bare Ru(0001) versus methylated amorphous SiO2 (a model of SiOCH), with 2.8 Si-CH3 and 1.4 OH per nm², initial uptake of tricarbonyl(1,3-cyclohexadiene)ruthenium after the inhibitor butanal (100 Pa; a layer with a one-molecule gap in each cell wherever it stays), precursor pressure at the surface 10 Pa; transition-state theory on optB88-vdW//r2SCAN+rVV10 (no better than guessing on published processes) (remark: r2SCAN+rVV10 missed its lab check on sticking probabilities; first steps on ideal surfaces, not a film's selectivity; one patch of a glass that a learned potential made; the limits are for a further step that takes 1 s or no time; the slab may have a lower form; this approach missed its lab check on selectivity; uptake on Ru(0001) may be too high); lower bound on the orders of magnitude by which uptake is faster on Ru(0001) than on SiOCH at 150 °C 4.8; lower bound on the orders of magnitude by which uptake is faster on Ru(0001) than on SiOCH at 250 °C 3.7; lower bound on the orders of magnitude by which uptake is faster on Ru(0001) than on SiOCH at 350 °C 3.2; upper estimate of log10 of the uptake rate on Ru(0001) relative to SiOCH at 150 °C 6.3; upper estimate of log10 of the uptake rate on Ru(0001) relative to SiOCH at 250 °C 5.6; upper estimate of log10 of the uptake rate on Ru(0001) relative to SiOCH at 350 °C 4.6